* Pd4Zn2InSn (space group P4/mmm): r2SCAN meta-GGA worst-axis ρ_0λ 10.0 ×10⁻¹⁶ Ω m²
* Ni15ZnGe4 (space group P4/mmm): r2SCAN meta-GGA worst-axis ρ_0λ 43.6 ×10⁻¹⁶ Ω m², spin polarization of the current 22 %
* Pd8AgTe2 (space group Cm): r2SCAN meta-GGA worst-axis ρ_0λ 28.2 ×10⁻¹⁶ Ω m²
* Co3Zn4 (space group I4/mmm): r2SCAN meta-GGA worst-axis ρ_0λ 15.9 ×10⁻¹⁶ Ω m², spin polarization of the current 72 %